Calculated properties

r²SCAN predicts that orthorhombic Hf3Ru4Ga in Pmmm, No. 47 has a 5d-projected electron count per Hf site in the occupied bands of 2.8, a hafnium 5d band centre (filled states only, Fermi level at zero) of -2.77 eV, a 4d-projected electron count per Ru site in the occupied bands of 7.4, a ruthenium 4d band centre (filled states only, Fermi level at zero) of -2.35 eV, a 4s-projected electron count per Ga site in the occupied bands of 1.0 and a gallium 4s band centre (filled states only, Fermi level at zero) of -7.23 eV.

r²SCAN gives MgZr2Rh2 in P4/mbm a 4d-projected electron count per Zr site in the occupied bands of 3.1, a zirconium 4d band centre (filled states only, Fermi level at zero) of -2.44 eV, a 4d-projected electron count per Rh site in the occupied bands of 8.4 and a rhodium 4d band centre (filled states only, Fermi level at zero) of -2.90 eV.